First-principles data

Crystal & System & Theory & Remark & Result \\
\hline
Si0.5Ge0.5(100)(2×1) with two Cl per dimer (one on each atom) & etch step (*Ge)2(*GeCl)SiCl + HCl(g) → (*Ge)2SiCl2 + *GeHCl (HCl breaking the Si-Ge dimer bond), reacting Si: initial d(Si-Cl) = 2.04 Å, d(Si-Ge) = 2.38, 2.39, 2.46 Å, 2.46 Å bond broken, 1.22 nm² supercell & r2SCAN+rVV10 & this method missed its lab check on barriers; one random arrangement of the alloy & activation barrier relative to the adsorbed reactants 1.69 eV; ΔE_TS vs. isolated reactants 1.52 eV; reverse barrier 1.65 eV; overall barrier height (largest energy of any state relative to any preceding state) 1.69 eV \\
amorphous MoO3 with an OH density of 4.1 nm⁻², as a model of native Mo oxide & reaction O-H* + Ru(EtCp)2 → O-Ru(EtCp)* + EtCpH (Ru(EtCp)2 = bis(ethylcyclopentadienyl)ruthenium), 1.46 nm² supercell & optB88-vdW//r2SCAN+rVV10 & r2SCAN+rVV10 missed its lab check on barriers; an electron probably moves on adsorption; its electronic state is in doubt; one patch of a glass that a learned potential made; the adsorbed molecule is an ion & activation energy from the adsorbed state 1.27 eV \\
otherwise H-covered Si(110) & reaction Si2H6(g) → SiH3* + SiH3* (dissociative adsorption) at two bonded surface atoms (bare Si and bare Si), 1.25 nm² cell & HSE06-D3(BJ)//r2SCAN+rVV10 with a CCSD(T) cluster correction & r2SCAN+rVV10 missed its lab check on barriers & activation barrier relative to the adsorbed state 0.57 eV; energy of the transition state above the separated reactants 0.11 eV; reverse barrier 2.78 eV; energetic span δE, max(E_j − E_i) with state j after state i 0.57 eV \\
α-cristobalite SiO2(101) with 4.9 single silanols per nm² & reaction O-MoCl4* + H2S → O-MoCl3(SH)* + HCl (co-reactant's ligand exchange; following O-H* + MoCl5 → O-MoCl4* + HCl; the grafted Mo is bonded to one O of the surface), 1.63 nm² cell & HSE06-D3(BJ)//r2SCAN+rVV10 with a CCSD(T) cluster correction & r2SCAN+rVV10 missed its lab check on barriers & activation barrier relative to the adsorbed state 0.72 eV; energy of the transition state above the separated reactants 0.02 eV; activation energy of the reverse reaction starting from the adsorbed products 0.50 eV; overall barrier height, largest energy difference between any state and a later, higher one, counting desorption 0.76 eV \\